According to PBEsol, ordered MnAl$_{0.5}$Ga$_{2.5}$ in C222 has an E$_{mix}$ (ref. MnAl$_3$ and MnGa$_3$, both I4/mmm) of -11.25 meV per atom, a ν$_{VRH}$ of 0.319, a longitudinal sound speed in the polycrystalline material of 4.897 km s⁻¹, a transverse sound velocity v$_t$ of the polycrystalline aggregate of 2.524 km s⁻¹ and a Θ$_D$ (elastic) of 350.6 K.